Computed values

## Sn2FeMgO6 (R3), neutral Sn self-interstitial, 40-atom cell, from the pure elements
DFT-PBEsol results
defect formation energy: 5.0 eV

## Y4SbAsSe2 (P2/m), Ga atom occupying an As lattice site, 1 in 4
BEEF-vdW results
density of states within about 0.4 eV of the Fermi level: 0.340 states/eV per atom